Calculated properties

When a neutral bromine antisite on the chlorine site (Br_Cl) in a sheet of AgBrCl (supercell size: 36 atoms) is calculated with r²SCAN+D3(BJ)-ATM (remark: doubtful), the work function is 6.50 eV.
We ran BEEF-vdW on the (100) surface plane of AlGa2LaPt (Imm2, #44) (thickness t = 8.5 Å) and found that its work function is 4.03 eV.
We ran HSE on the (100) surface plane of GeV5 (Cmmm, #65) (thickness t = 8.2 Å) and found that its work function is 4.89 eV.
We ran optB88-vdW on the (100) surface plane of IrPtSi2Zr2 (Pmn21, #31) (thickness t = 5.8 Å) and found that its work function is 4.62 eV.